DFT results

With DFT-r2SCAN, we obtain for a (110)-oriented CsCl-type YAu surface a surface energy of 1.1 J m⁻².
With DFT-r2SCAN, we obtain for the (010) surface of BaZn2O3 (space group Immm) a surface energy of 0.8 J m⁻².
With DFT-PBEsol, we obtain for a (111)-oriented Ta₃Ge₂ surface (space group #127) a surface energy of 1.9 J m⁻².
Calculations on the (041) surface of Rh5Ge3 (space group Pbam) with DFT-r2SCAN yield a surface energy of 1.6 J m⁻².
With r²SCAN+rVV10, we obtain for a (20-3)-oriented SnH₄ surface (space group #15) a surface energy of 0.1 J m⁻².
Calculations on a (103)-oriented Magnéli phase V₆O₁₁ surface with r²SCAN+U+rVV10 yield a surface energy of 1.0 J m⁻².
With DFT-r2SCAN, we obtain for a (210)-oriented β-W surface a surface energy of 3.7 J m⁻². Measurements on W (Im-3m) find a mean surface energy of 2.8 J/m² (solid-vapor surface).
Calculations on a (131)-oriented Ca₅ZnO₆ surface (space group #12) with r²SCAN+rVV10 yield a surface energy of 0.9 J m⁻².
Calculations on a (021)-oriented OsZn₁₅Sn₁₆As₂₄N₈ surface (space group #1) with DFT-r2SCAN (remark: perhaps lowered by a distortion) yield a surface energy of 0.7 J m⁻².
Calculations on a (311)-oriented C15 YAl₂ surface with DFT-r2SCAN yield a surface energy of 1.4 J m⁻².
With DFT-r2SCAN, we obtain for the (100) facet of miassite (Rh₁₇S₁₅) a surface energy of 1.1 J m⁻².
Calculations on the (011) surface of BaV8O21 (space group P-1) with DFT-r2SCAN yield a surface energy of 0.3 J m⁻².